Ag_1 on Cu(110) was studied in transition-state theory on r2SCAN+rVV10 (remark: this method missed its lab check on barriers; the prefactor is assumed, and may be tenfold off), where its exchange frequency per pathway with a surface atom at 25 °C equals 68000 s⁻¹, its exchange frequency per pathway with a surface atom at 100 °C equals 2.1e+06 s⁻¹, its exchange frequency per pathway with a surface atom at 250 °C equals 1e+08 s⁻¹ and its exchange frequency per pathway with a surface atom at 400 °C equals 8.9e+08 s⁻¹.